Calculated properties

surface reaction IrO(acac)(ads) → Ir(acac)(ads) + O(ads) on Ir(100), acac: acetylacetonate; RPBE//rev-vdW-DF2; activation barrier from the adsorbed reactant: 0.73 eV
the reaction NiI* → Ni* + I* on Ni/Si-terminated NiSi(010) (axes b < a < c); r2SCAN+rVV10//rev-vdW-DF2 (remark: the same calculation in rev-vdW-DF2 missed its lab check); activation barrier from the adsorbed reactant: 0.27 eV
reaction Cu(CF3C(O)CC(CF3)O)(hfac)* → Cu(hfac)* + CF3C(O)CC(CF3)O* on Al/Cu-terminated θ-CuAl2(101), hfac: hexafluoroacetylacetonate; rev-vdW-DF2 (remark: this method missed its lab check; the surface itself rearranges); activation barrier from the adsorbed reactant: 0.29 eV
the reaction Al(acac)I* → Al(acac)* + I* on Al-terminated NiAl(100), acac: acetylacetonate; rev-vdW-DF2 (remark: this method missed its lab check; close to its periodic image, so may depend on the cell's size); activation barrier from the adsorbed reactant: 0.38 eV
reaction Al(Me-amd)(CH3)* → Al(Me-amd)* + CH3* on Al-terminated Ni2Al3(10-11), Me-amd: N,N'-dimethylacetamidinate; r2SCAN+rVV10//rev-vdW-DF2 (remark: the same calculation in rev-vdW-DF2 missed its lab check; the saddle has no imaginary mode on a rigid slab); activation barrier from the adsorbed reactant: 1.50 eV
CH3CH2I(ads) → C2H5(ads) + I(ads) on Mo(110) at a PF3 precoverage of 3.6 nm⁻², 1.12 nm² cell; rev-vdW-DF2 (remark: this method missed its lab check on clean surfaces' barriers; further bonds break past the saddle); activation barrier from the adsorbed reactant: 0.14 eV; reverse activation barrier from the separately adsorbed products: 2.17 eV; energy of the transition state less that on the clean surface, both relative to the gas: -0.44 eV
the reaction N2O* → NO* + N* on Ru(0001) precovered with 1.3 cod per nm², 1.59 nm² cell, cod: 1,5-cyclooctadiene; RPBE//rev-vdW-DF2; activation barrier from the adsorbed reactant: 0.11 eV; reverse activation barrier from the separately adsorbed products: 2.37 eV; energy of the transition state relative to the gas-phase reactant: -0.07 eV
elementary step AlCl3* → AlCl2* + Cl* at the Al/Ru-terminated (110) surface of RuAl; RPBE//rev-vdW-DF2 (remark: it probably has a faster way to split); activation barrier from the adsorbed reactant: 0.17 eV; energy of the transition state relative to the gas-phase reactant: -1.04 eV